DFT results

DFT-r2SCAN gives K10SrSn12 in I-43m, #217 a dNN(Sn–Sn) of 2.93 Å, a shortest Sr–Sn bond length of 3.50 Å and a shortest K–Sn bond length of 3.65 Å. DFT-r2SCAN predicts that Y3Ga12Al in P4/mmm, #123 has an Al 3p orbital occupancy per atom of 1.8 and a band center ε_3p − EF of occupied Al states of -5.47 eV. r2SCAN+rVV10 gives ordered NbSe1.5S0.5 in P3m1, #156 a volume dependence of the magnetic moment, ∂ln m/∂ln V of 0.73 and an inverse volume compressibility of 35.1 GPa. DFT-r2SCAN predicts that CaLaGa2 in Amm2, #38 has a free-carrier plasma energy without interband screening of 2.44 eV, a minimum unscreened plasma energy over polarizations of 1.90 eV, an energy of the lowest-lying plasmon of 12.26 eV, a solar absorptance of an opaque sample of 48 %, a visible transmittance T_vis at a film thickness of 10 nm of 25 % and a width of the photon-energy range with hyperbolic dispersion of 0.00 eV. DFT-r2SCAN gives La8MgAg2 in C2/m (remark: metallic, and in good metals electrons carry most of the heat) a ratio of bulk modulus to shear modulus of 2.23, a longitudinal sound velocity of 2.96 km/s, a transverse sound velocity of 1.57 km/s, an average sound velocity of 1.75 km/s, a T_Debye of 163 K and a minimal lattice thermal conductivity (k_min) of 0.33 W/m-K. r2SCAN+U predicts that Cu2NiF6 in C2/m, #12 has a mean Cu Bader volume of 8.8 Å3, a mean Ni Bader volume of 8.9 Å3 and a mean F Bader volume of 12.3 Å3. r2SCAN+rVV10 shifted to the HSE06 gap predicts that C8H16Cl2S2Se in C2/c has a n(0) of 1.95, an ion-clamped dielectric constant of 3.82, an optical constant n at 589 nm of 2.04, a double refraction at long wavelengths of 0.313, a double refraction for 589 nm light of 0.401 and an Abbe number Vd of 14. r2SCAN+U predicts that LiBaTiF6 in C2/c has a ΔEf of -3.8 eV/atom.